Computed values

crystal  case  method  remark  zero-point correction to the activation barrier (from the adsorbed state) [eV]  zero-point correction to the transition-state energy (relative to the separated reactants) [eV]  zero-point correction to the reaction energy (from the separated reactants to the product) [eV]
F-terminated α-cristobalite SiO₂(101) (4.9 F nm⁻²)  etch step (*O)2SiF2 + CF3(g) → (*O)SiF2• + *OCF3 (CF3• breaking the Si-O back bond, from the O side; once the site has reacted with 1 HF), simulation box with 1.63 nm² in-plane area  r2SCAN+rVV10  other bonds change too  -0.05  -0.03  0.04